Computed values

WSe$_{2}$ (2H polytype, P63/mmc) containing 5.0×10²⁰ Cl atoms per cm³ on 1.56% of its Se lattice sites, layered bulk, neutral dopants in a periodic supercell, undoped r2SCAN+rVV10 lattice parameters, without SOC by LAK on r2SCAN+rVV10 geometries (remark: not checked against measurements) => magnetic moment per dopant 0.38 μB, magnetic moment on Cl 0.01 μB, magnetic moment on Cl's neighbors 0.28 μB
Si (Fd-3m) doped with 1.56 at.% substitutional Cd (7.7×10²⁰ cm⁻³), periodic charge-neutral doping, pristine r2SCAN lattice constants, SOC not included by LAK on r2SCAN geometries (remark: not checked against measurements; its carriers are neither clearly free nor bound) => magnetic moment per dopant 1.86 μB, magnetic moment on Cd 0.19 μB, magnetic moment on Cd's neighbors 0.36 μB
Ce_Zn-doped MgZnO$_{2}$ (Pmc21) at 6.25% site fraction, 1.3×10²¹ Ce/cm³, ordered alloy, neutral dopants in a periodic supercell, undoped r2SCAN lattice parameters, without SOC by LAK on r2SCAN geometries (remark: not checked against measurements) => magnetic moment per dopant 1.02 μB, magnetic moment on Ce 1.00 μB, magnetic moment on Ce's neighbors -0.04 μB
molybdenum-doped α-Ga$_{2}$O$_{3}$ (R-3c), 6.25% Ga-site substitution, 2.6×10²¹ cm⁻³, periodic charge-neutral doping, pristine r2SCAN lattice constants, SOC not included by r²SCAN (remark: not checked against measurements) => magnetic moment per dopant 3 μB, magnetic moment on Mo 2.48 μB, magnetic moment on Mo's neighbors 0.14 μB
Nb_Zn-doped MgZnO$_{2}$ (Pmc21) at 6.25% site fraction, 1.3×10²¹ Nb/cm³, ordered alloy, neutral dopants in a periodic supercell, undoped r2SCAN lattice parameters, without SOC by TASK on r2SCAN geometries (remark: not checked against measurements) => magnetic moment per dopant 2.05 μB, magnetic moment on Nb 1.58 μB, magnetic moment on Nb's neighbors 0.01 μB
germanium-doped AlSb (F-43m) with a dopant concentration of 2.7×10²⁰ atoms/cm³ (1.56% of the aluminum replaced), non-SOC calculation, ordered array of charge-neutral dopants, undoped r2SCAN+rVV10 cell parameters by LAK on r2SCAN geometries (remark: not checked against measurements) => magnetic moment per dopant 0.91 μB, magnetic moment on Ge 0.12 μB, magnetic moment on Ge's neighbors 0.35 μB
Mg-substituted 4H-SiC (P63mc, 2.78% of Si atoms replaced, dopant density 1.3×10²¹ cm⁻³), neutral impurity under periodic boundary conditions, cubic-like (k) site surrounded by 4 C, site-symmetry group 3m, cell held at the undoped r2SCAN lattice, without spin-orbit coupling by TASK on r2SCAN geometries (remark: not checked against measurements; another form is close in energy, and other methods may prefer it) => magnetic moment per dopant 2 μB, magnetic moment on Mg 0.05 μB, magnetic moment on Mg's neighbors 0.76 μB
antimony-doped 2H-MoS$_{2}$ (P63/mmc) at a doping concentration of 2.3×10²¹ cm⁻³ (6.25% of S sites), layered bulk, neutral dopants in a periodic supercell, undoped r2SCAN+rVV10 lattice parameters, without SOC by TASK on r2SCAN+rVV10 geometries (remark: not checked against measurements; its carriers are neither clearly free nor bound) => magnetic moment per dopant 0.77 μB, magnetic moment on Sb 0.18 μB, magnetic moment on Sb's neighbors 0.24 μB
monoclinic β-Ga$_{2}$O$_{3}$ (C2/m) with 4.17% of the Ga atoms replaced by V (1.6×10²¹ cm⁻³), periodically repeated neutral dopants, site with 6 O neighbors and point symmetry m, r2SCAN lattice constants of the pristine host, no SOC by HSE06 on r2SCAN geometries (remark: not checked against measurements) => magnetic moment per dopant 2 μB, magnetic moment on V 1.86 μB, magnetic moment on V's neighbors -0.03 μB
monoclinic β-Ga$_{2}$O$_{3}$ (C2/m) with 4.17% of the Ga atoms replaced by Re (1.6×10²¹ cm⁻³), periodically repeated neutral dopants, site with 6 O neighbors and point symmetry m, r2SCAN lattice constants of the pristine host, no SOC by TASK on r2SCAN geometries (remark: not checked against measurements; dopant states pin the Fermi level, so the carrier count is an estimate) => magnetic moment per dopant 2.04 μB, magnetic moment on Re 1.77 μB, magnetic moment on Re's neighbors 0.05 μB